Calculated properties

Compound	Space group	System	Functional	Remark	Nb–Si distance to the 4 nearest Si neighbors [Å]	Nb–Si bond-stretching force constant (4 nearest Si neighbours) [eV/Å²]
diamond cubic Si	Fd-3m	Nb on Si's site, charge -1, 2 unpaired electrons	PBEsol	from a small supercell, whose images affect the defect strongly	2.48	9.4